## Mg9In2O12 (magnesium indium oxide) [C2/m, #12]
r²SCAN results
formation energy: -2.68 eV/atom

## CoAl32N31 (cobalt aluminum nitride) [P-43m, #215]
r²SCAN results
formation energy: -1.46 eV/atom

## Al2SiC [R-3m, #166]
r²SCAN results
formation energy: 0.04 eV/atom

## LiSrP [P4/nmm]
HSE results
formation energy: -1.09 eV/atom

## Pd-Pt compound PdPt5 [Cmmm, #65]
r²SCAN results
formation energy: -0.01 eV/atom

## Sr3Pt2O7 (strontium platinum oxide) [Cmc21, #36]
r²SCAN results
formation energy: -1.93 eV/atom

## CaZn(CO3)2 [P-421m, #113]
PBE0 results
formation energy: -1.92 eV/atom

## Mg4Ti3N6 (magnesium titanium nitride) [R-3m, #166]
r²SCAN results
formation energy: -1.43 eV/atom

## Ba6Sr20MgO26 (barium strontium magnesium oxide) [Cm, #8]
r²SCAN results
formation energy: -2.82 eV/atom

## Ag2TlP2 (silver thallium phosphide) [Cmcm, #63]
r²SCAN results
formation energy: 0.03 eV/atom

## Hf3In2N2 (hafnium indium nitride) [C2/m, #12]
r²SCAN results
formation energy: -1.11 eV/atom

## Ag2SiTe2Se [Cmc21, #36]
HSE06+D3 results
formation energy: -0.13 eV/atom

## Ba2LaCu2Si2 (barium lanthanum copper silicide) [R-3m, #166]
r2SCAN+rVV10 results
formation energy: -0.46 eV/atom

## Sc2Te2Se [R-3m, #166]
r2SCAN+rVV10 results
formation energy: -1.55 eV/atom

## Si2As2O7 [P-1, #2]
r2SCAN+rVV10 results
formation energy: -2.19 eV/atom

## Cs2B3C13 [Pmm2, #25]
r²SCAN results
formation energy: -0.12 eV/atom

## Sr-Ni compound Sr3Ni4 [R-3m, #166]
r2SCAN+rVV10 results
formation energy: 0.03 eV/atom

## V5Ge3 (vanadium germanide) [I4/mcm, #140]
r²SCAN results
formation energy: -0.42 eV/atom
experimental value: formation enthalpy -331.8 kJ/mol, or -0.4299 eV/atom (tetragonal, 298 K)

## tin diselenide [P42/nmc, #137]
r2SCAN+rVV10 results
formation energy: -0.38 eV/atom
experimental value: SnSe2 (P-3m1): formation enthalpy -124.7 kJ/mol (298 K)

## Mg3V2O8 [Cmce]
GGA-PBEsol results
formation energy: -2.65 eV/atom

## Y7AlW8O32 (yttrium aluminum tungsten oxide) [Fmm2, #42]
r2SCAN+U results
formation energy: -2.87 eV/atom

## Mg7Pt8Tl [I4/mmm]
r²SCAN results
formation energy: -0.81 eV/atom

## TaNb8C3P5SBr [P3m1, #156]
r2SCAN+D4 results
formation energy: -0.99 eV/atom

## Pd3Bi2S2 (palladium bismuth sulfide) [I213, #199]
GGA-PBEsol results
formation energy: -0.41 eV/atom